Calculations on Si substituting for Ni at the (101) twin boundary in MnP-type NiSi (one antisite atom per 1.01 nm²) with r2SCAN meta-GGA (remark: not checked against measurements; the antisite atom relaxes over 1 Å off that site) yield a ΔE_seg for the lowest-energy segregation site, bulk NiSi substitutional reference (negative = attractive) of -1.86 eV.